Computed values

InGaZnO₄ (amorphous, low density, 5.53 g/cm³), O atom (neighbours Ga at 1.81 Å (which has 4 O), In at 2.11 Å (6 O), In at 2.34 Å (5 O); 3.36 Å from the defect) at an O vacancy (charge +2; the missing O was bonded to 1 Ga and 2 Zn; nearest metals Zn at 2.3 Å, Ga at 2.3 Å, Ga at 3.0 Å, Zn at 3.2 Å and Ga at 3.8 Å) by LAK with a full core hole on r2SCAN geometries (remark: such values missed their lab check; a learned potential made the glass; includes a lasting rearrangement of the glass) => O K-edge XAS onset shift vs. the same atom in the defect-free structure -0.25 eV, centre-of-gravity shift of the O K-edge absorption spectrum with respect to the same atom in the defect-free cell 0.18 eV
amorphous oxide with a metal composition of In:Ga:Zn = 1:4:1, O atom (neighbours Ga at 1.83 Å (which has 4 O), Ga at 1.92 Å (5 O), In at 2.12 Å (6 O); 3.65 Å from the defect) at an O vacancy (charge 0; the missing O was bonded to 1 In and 2 Ga; nearest metals In at 1.2 Å, Ga at 1.6 Å, Ga at 3.2 Å, Ga at 3.3 Å and Ga at 3.4 Å) by LAK with a full core hole on r2SCAN geometries (remark: such values missed their lab check; a learned potential made the glass; includes a lasting rearrangement of the glass) => O K-edge XAS onset shift vs. the same atom in the defect-free structure -0.36 eV, centre-of-gravity shift of the O K-edge absorption spectrum with respect to the same atom in the defect-free cell 0.09 eV
amorphous oxide of Ga and Zn in the atomic ratio 2:1, O atom (neighbours Ga at 1.84 Å (which has 4 O), Ga at 1.87 Å (4 O), Zn at 2.06 Å (2 O); 3.32 Å from the defect) at an O vacancy (charge 0; the missing O was bonded to 2 Ga and 2 Zn; nearest metals Zn at 1.6 Å, Zn at 1.6 Å, Ga at 1.9 Å, Ga at 2.5 Å and Ga at 3.5 Å) by r2SCAN with half a core hole (remark: such values missed their lab check; a learned potential made the glass) => O K-edge XAS onset shift vs. the same atom in the defect-free structure -0.61 eV, centre-of-gravity shift of the O K-edge absorption spectrum with respect to the same atom in the defect-free cell -0.16 eV
amorphous In-Ga-Zn oxide (In:Ga:Zn = 10:1:1), O atom (neighbours Ga at 1.82 Å (which has 4 O), In at 2.08 Å (4 O), In at 2.17 Å (5 O); 2.42 Å from the defect) at an O vacancy (charge +2; the missing O was bonded to 3 In and 1 Ga; nearest metals Ga at 2.2 Å, In at 2.3 Å, In at 2.8 Å and Ga at 3.9 Å) by r2SCAN with half a core hole (remark: such values missed their lab check; a learned potential made the glass; includes a lasting rearrangement of the glass) => O K-edge XAS onset shift vs. the same atom in the defect-free structure -0.15 eV, centre-of-gravity shift of the O K-edge absorption spectrum with respect to the same atom in the defect-free cell -0.28 eV
amorphous Ga-Zn oxide (Ga:Zn = 1:1), hydroxyl's O at interstitial H (charge +1) by r2SCAN with a full core hole (remark: such values missed their lab check; a learned potential made the glass; some sites include a lasting rearrangement of the glass) => O K-edge XANES onset shift vs. the same atom without the defect (max of 32 sites) 2.58 eV, 1σ spread in the O K-edge onset shift across 32 sites 0.39 eV, per-atom defect-induced shift of the O K-edge onset, averaged over the 6 O sites coordinated by 2 Ga 1.80 eV, shift in the O K-edge absorption threshold from that of the same atom with no defect, average of the 12 sites with bonds to 1 gallium and 1 zinc atoms 1.62 eV, shift in the O K-edge absorption threshold from that of the same atom with no defect, average of the 9 sites with bonds to 1 gallium and 2 zinc atoms 1.66 eV, per-atom defect-induced shift of the O K-edge onset, averaged over the 5 O sites coordinated by 3 Zn 1.86 eV